Crystal; Case; Functional; Remark; Sc–H interatomic distance [Å]
gaseous ScH; name: scandium monohydride; ωB97X-D3(BJ); a ground state's spin is unsure; 1.787